First-principles data

PbF3 (space group R-3m) by r2SCAN+rVV10 => theoretical smallest direct gap 4.08 eV
NaLi2AlH6 (space group R-3) by r²SCAN => volume 9.5 Å^3/atom